DFT results

| crystal | case | theory | remark | result |
|---|---|---|---|---|
| isolated slab with 8 metal-atom layers built from bulk P21/c HfO2 in the (-101) orientation | with 3 NH3 taken up on each face per 35 Å² cell | r²SCAN+rVV10 | not checked against measurements; some molecules are loosely bound and turn easily; sensitive to the arrangement of H | mean cation Bader charge QB in cation layer 1 from the higher-vacuum-level side 2.61 e; mean cation Bader charge QB in cation layer 2 from the higher-vacuum-level side 2.65 e; mean cation Bader charge QB in cation layer 3 from the higher-vacuum-level side 2.65 e; mean cation Bader charge QB in cation layer 4 from the higher-vacuum-level side 2.65 e; mean cation Bader charge QB in cation layer 5 from the higher-vacuum-level side 2.65 e; mean cation Bader charge QB in cation layer 6 from the higher-vacuum-level side 2.65 e |
| slab model of the tetragonal ZrO2 (110) surface (P42/nmc, free-standing, 6 cation layers) | indexed on a 3.6 × 3.6 × 5.2 Å cell, with 2 × (O replaced by 2 F) on each face per 26 Å² cell | r²SCAN+rVV10 | not checked against measurements; it may have no barrier to the lower form; only metastable | mean cation Bader charge QB in cation layer 1 from the higher-vacuum-level side 2.79 e; mean cation Bader charge QB in cation layer 2 from the higher-vacuum-level side 2.69 e; mean cation Bader charge QB in cation layer 3 from the higher-vacuum-level side 2.69 e; mean cation Bader charge QB in cation layer 4 from the higher-vacuum-level side 2.68 e; mean cation Bader charge QB in cation layer 5 from the higher-vacuum-level side 2.68 e; mean cation Bader charge QB in cation layer 6 from the higher-vacuum-level side 2.78 e |
| free-standing (100) slab of polar orthorhombic (Pca21) Hf0.5Zr0.5O2 with 6 cation layers | polar axis c, Hf and Zr in alternate planes, with 2 × (O replaced by NH) on each face per 26 Å² cell | r²SCAN+rVV10 | not checked against measurements | ⟨q_Bader⟩ of cations in cation layer 1 (numbered from the surface that P points to) 2.51 e; ⟨q_Bader⟩ of cations in cation layer 2 (numbered from the surface that P points to) 2.64 e; ⟨q_Bader⟩ of cations in cation layer 3 (numbered from the surface that P points to) 2.67 e; ⟨q_Bader⟩ of cations in cation layer 4 (numbered from the surface that P points to) 2.67 e; ⟨q_Bader⟩ of cations in cation layer 5 (numbered from the surface that P points to) 2.64 e; ⟨q_Bader⟩ of cations in cation layer 6 (numbered from the surface that P points to) 2.51 e |
| a free-standing (001) film of 6 cation layers cut from anatase (I41/amd) TiO2 | at +2% biaxial strain, bare | r²SCAN+rVV10 | not checked against measurements | mean cation q_Bader (cation layer 1 from the surface, two-face average) 2.26 e; mean cation q_Bader (cation layer 2 from the surface, two-face average) 2.36 e; mean cation q_Bader (cation layer 3 from the surface, two-face average) 2.36 e |
| substrate-free (001) film of beta-Ga2O3 (C2/m) made up of 6 cationic layers | indexed on a 12.2 × 3.0 × 5.8 Å cell, 2×1 cell, with 2 × (O replaced by 2 F) on each face per 37 Å² cell | r²SCAN+rVV10 | not checked against measurements | mean cation q_Bader (cation layer 1 from the surface, two-face average) 2.01 e; mean cation q_Bader (cation layer 2 from the surface, two-face average) 1.95 e; mean cation q_Bader (cation layer 3 from the surface, two-face average) 1.95 e |
| a free-standing (001) film of 5 cation layers cut from α-PbO2-type (Pbcn) GeO2 | indexed on a 4.3 × 5.3 × 4.8 Å cell, bare | r²SCAN+rVV10 | not checked against measurements | mean cation q_Bader (cation layer 1 from the surface, two-face average) 2.46 e; mean cation q_Bader (cation layer 2 from the surface, two-face average) 2.58 e; mean cation q_Bader (cation layer 3 from the surface, two-face average) 2.58 e |
| free-standing wurtzite (P6_3mc) ZnO(0001) slab with 2 cation layers | 2×2 cell, with 1 × (O²⁻ added on the positive face and O²⁻ taken off on the negative face) per 36 Å² cell, faces named by its polarization as cut | r²SCAN+rVV10 | not checked against measurements; the film left that phase as it relaxed, and what it became depends on the search; the phase may yet survive in DFT | ⟨q_Bader⟩ of cations in cation layer 1 (numbered from the surface that P points to) 1.26 e; ⟨q_Bader⟩ of cations in cation layer 2 (numbered from the surface that P points to) 1.26 e |
| a free-standing (11-20) film of 11 cation layers cut from wurtzite (P63mc) GaN | bare | r²SCAN+rVV10 | not checked against measurements | mean cation q_Bader (cation layer 1 from the surface, two-face average) 1.52 e; mean cation q_Bader (cation layer 2 from the surface, two-face average) 1.62 e; mean cation q_Bader (cation layer 3 from the surface, two-face average) 1.61 e; mean cation q_Bader (cation layer 4 from the surface, two-face average) 1.62 e; mean cation q_Bader (cation layer 5 from the surface, two-face average) 1.62 e; mean cation q_Bader (cation layer 6 from the surface, two-face average) 1.62 e |